Simulation summary

formula & symmetry & functional & result \\
\hline
orthorhombic Y$_2$Rh$_2$Cu & Immm, no. 71 & r2SCAN meta-GGA & Y 4d orbital occupancy per atom 1.9; centre of gravity of the occupied Y 4d states with respect to the Fermi energy -2.50 eV; Rh 4d orbital occupancy per atom 8.5; centre of gravity of the occupied Rh 4d states with respect to the Fermi energy -2.40 eV; Cu 3d orbital occupancy per atom 9.7; centre of gravity of the occupied Cu 3d states with respect to the Fermi energy -2.80 eV \\
monoclinic Ag$_2$HgZnF$_6$ & P2$_1$/c, no. 14 & r2SCAN meta-GGA & F 2p orbital occupancy per atom 5.7; occupied F 2p band center relative to the valence band maximum -3.67 eV \\
tetragonal WIr$_2$Zn & P4/mmm, no. 123 & r2SCAN meta-GGA & W 5d orbital occupancy per atom 4.8; centre of gravity of the occupied W 5d states with respect to the Fermi energy -3.36 eV; Ir 5d orbital occupancy per atom 8.1; centre of gravity of the occupied Ir 5d states with respect to the Fermi energy -3.17 eV; Zn 3d orbital occupancy per atom 10; centre of gravity of the occupied Zn 3d states with respect to the Fermi energy -7.22 eV \\
CaPt3Ga2 & P6/mmm & r2SCAN meta-GGA & Pt 5d orbital occupancy per atom 9.1; centre of gravity of the occupied Pt 5d states with respect to the Fermi energy -3.69 eV; Ga 4s orbital occupancy per atom 1.2; centre of gravity of the occupied Ga 4s states with respect to the Fermi energy -7.37 eV; Ga 4p orbital occupancy per atom 2.4; centre of gravity of the occupied Ga 4p states with respect to the Fermi energy -4.05 eV \\